Computed values

Calculations on K3Bi2Br9 (P321, no. 150) with r²SCAN+rVV10 yield an atomic volume of 37.0 Å3/atom.